Sc3MgIr4 (R-3m); r2SCAN; shear modulus G: 82 GPa; elastic modulus (E): 211 GPa
Ca3ZnO (#221), (2 1 0) facet; r2SCAN; surface energy: 0.84 J/m²